Computed values

Within r2SCAN meta-GGA, W5Ge3 (P4/nmm) is found to have an elastic shear modulus of 163 GPa and an elastic modulus of 400 GPa.
Within r2SCAN meta-GGA, Cu in an interstitial position in CaO$_{7}$Te$_{2}$ (Imma) is found to have an effective volume of one added copper atom of 6.2 Å³ and a ΔM$_{tot}$ of the cell on adding one Cu atom of 0.35 Bohr magnetons.
Within r²SCAN+U+rVV10, LiNbO3-type FeGaO$_{3}$ (R3c) is found to have an elongation of the Wulff polyhedron of 1.
Within DFT (PBEsol), Mg$_{3}$O$_{9}$Sc$_{4}$ (C2/m) is found to have a ρ of 3.87 g/cm^3 and a decomposition energy ΔE$_{d}$ (compound minus competing phases) of 100 meV atom⁻¹.
Within r²SCAN+U+rVV10, MoNiO$_{9}$V$_{2}$ (C2/m) (remark: the magnetic order is undecided) is found to have a net magnetic moment μ of 0.15 Bohr magnetons per atom.
BC$_{18}$F$_{15}$O (P$\bar{1}$) was studied in HSE06 hybrid DFT, where its theoretical direct gap E$_{g}$^dir equals 4.21 eV.
Pd$_{14}$Y$_{5}$ (P$\bar{1}$) was studied in r2SCAN meta-GGA, where its cell volume per atom equals 17.9 A^3/atom.
Within r2SCAN meta-GGA, the (001) surface plane of AlPd$_{5}$Te$_{2}$ (I4/mmm) is found to have a work function Φ of 4.63 eV.
BaF$_{6}$Os (R$\bar{3}$) was studied in r2SCAN meta-GGA (remark: the magnetic order is undecided), where its largest atom-resolved magnetic moment equals 1.03 Bohr magnetons, its μ_0M_s equals 0.20 T and its energy by which FM order is favored over the best competing order equals 1 meV per magnetic atom.
Within r2SCAN meta-GGA, OsTe$_{3}$Zr$_{5}$ (Pnma) is found to have a cell volume per atom of 27.6 A^3/atom.
Within r2SCAN meta-GGA, Fe$_{2}$Ge (P$\bar{3}$m1) is found to have a bulk elastic modulus of 135 GPa.
Within r²SCANh, Ag$_{2}$S (P2$_{1}$2$_{1}$2$_{1}$) is found to have a theoretical band-gap energy of 0.86 eV. When Ag2S (P21/c) is measured, the band gap is 1.14 eV.